1. orthorhombic Ru<sub>4</sub>Ti<sub>3</sub>Ge (space group Pmmm): r2SCAN meta-GGA DOS at the Fermi level 0.14 per eV per atom
2. orthorhombic Ga<sub>7</sub>Ag<sub>5</sub>Y (space group Imm2): r2SCAN meta-GGA DOS at the Fermi level 0.26 per eV per atom